Computed values

Q: What does phonons alone in r2SCAN, at 300 K give for Ca4Ni2RuC5 [C2] (spin-orbit: if heavy)?
A: The phonon-limited resistivity at 300 K in r2SCAN, with any correction for spin-orbit coupling is 83.80 μΩ cm and the mean free path of electrons at 300 K in r2SCAN, with any correction for spin-orbit coupling is 5.1 nm.

Q: What does HSE06 give for monoclinic N₃PSi [P2₁]?
A: The calculated least direct gap is 5.88 eV.

Q: What does r2SCAN+rVV10 give for monoclinic Sc₂Te₄Y [C2/m]?
A: The volume is 30 Å³ per atom.

Q: What does HSE06 give for triclinic CuFNbO₃ [P1̄] (temperature: 300)?
A: The share of the heat-carrying phonons' scattering that is by four-phonon collisions at 300 K by the Boltzmann equation in HSE06 is 13.5 % and the free path beyond which half of the heat is carried at 300 K by the Boltzmann equation in HSE06 is 23.8 nm.

Q: What does r²SCAN give for orthorhombic Ba₃F₁₂Sc₂ [Immm]?
A: The volume is 17 Å³ per atom.

Task: estimate the r²SCAN result for rhombohedral Mo₃Ti₂ [R3̄m] (spin-orbit: if heavy).
Answer: logarithmic mean energy of the phonons that couple in r2SCAN, with any correction for spin-orbit coupling 19.9 meV, London penetration depth without defects in r2SCAN, with any correction for spin-orbit coupling 52 nm, coherence length without defects in r2SCAN, with any correction for spin-orbit coupling 133 nm, spread of the superconducting gap over the Fermi surface in r2SCAN, with any correction for spin-orbit coupling 33 % and product of λ and the phonons' mean square energy in r2SCAN, with any correction for spin-orbit coupling 289 meV²

Q: What does an optimally tuned hybrid (PBE-based) give for Li3CuV4O12 [C2]?
A: The tuned share of exact exchange at short range is 19.0 % and the spread of the Wannier function that it's tuned on is 3.82 Å².

Task: estimate the HSE06 result for Ti3GeO8 [C222].
Answer: magnetic moment 0.0 μB per atom

Task: estimate the r2SCAN+U result for Ho₂Mn₂O₇ pyrochlore.
Answer: formation energy -2.9 eV per atom

Task: estimate the r²SCAN result for orthorhombic AuGd [Cmcm].
Answer: largest atomic moment 7.14 μB, magnetisation 0.00 T, size of the spin polarisation at Fermi level 0.00 % and lead of parallel spins over the best other order -19 meV per magnetic atom

Task: estimate the r²SCAN result for La2TcFeSi2 [P-4m2] (remark: the magnetic order is undecided).
Answer: magnetic moment 0.3 μB per atom

Task: estimate the the bands' velocities (r2SCAN, with PBEsol's spin-orbit correction) result for TaZnGa2 [P4/mmm] (spin-orbit: if heavy).
Answer: plasma energy in r2SCAN, with any correction for spin-orbit coupling 6.75 eV